Simulation summary

(2×2)-O/Ru(0001) (0.25 ML, hcp hollow), C atom (in C2H6N; bonded to 3 H and N; C-N 1.47 Å) of the adsorbed product of the step Ti(NMe2)4 → Ti(NMe2)3* + NMe2*, coverage 0.99 × 10¹⁴ cm⁻² / RPBE ΔSCF on r2SCAN+rVV10 geometries (remark: not checked against measurements; the product may have lower forms) / core-level C 1s binding-energy shift (relative to C bonded to 3 H and N in gaseous Ti(NMe2)4, a mean over 8 such atoms, after adding the adsorbate-free surface's work function): -0.46 eV
hydroxylated monoclinic HfO2(-111), with 2.3 terminal OH and 2.3 bridging OH per nm², C atom (in C11H19O2; bonded to 3 H and C; one of 6 alike) of reacted 2,2,6,6-tetramethyl-3,5-heptanedione (enol) (split into C11H19O2 (on Hf) and H (on O)), coverage 0.57 per nm² / HSE06 ΔSCF on r2SCAN+rVV10 geometries (remark: not checked against measurements; other products may be lower) / core-level C 1s binding-energy shift (relative to C bonded to 3 H and C in gaseous Hthd, a mean over 6 such atoms): -0.44 eV
silylated SiO₂ (α-cristobalite, (101) face) with 2.4 –OSi(CH₃)₃ and 2.4 residual OH per nm², C atom (in a molecule with no bond to the surface; bonded to 3 C) of intact adsorbed benzaldehyde, coverage 0.61 × 10¹⁴ cm⁻² / PBEsol ΔSCF on r2SCAN+rVV10 geometries (remark: not checked against measurements; one of several forms of this termination; at best metastable, as a reacted form is lower) / core-level C 1s binding-energy shift (relative to C bonded to 3 C in gaseous benzaldehyde): -0.60 eV
amorphous Si₃N₄ surface bearing 4.3 F nm⁻² and 4.3 NH nm⁻², C atom (bonded to H, N and C; one of 2 alike) of intact adsorbed pyridine, coverage 0.86 × 10¹⁴ cm⁻² / HSE06 ΔSCF on r2SCAN+rVV10 geometries (remark: not checked against measurements; one small patch, and a learned potential made the glass; the surface is metastable, as it has a lower form; less sure, as electrons probably drifted into a level that the hole pulls down) / core-level C 1s binding-energy shift (relative to C bonded to H, N and C in gaseous pyridine): 0.54 eV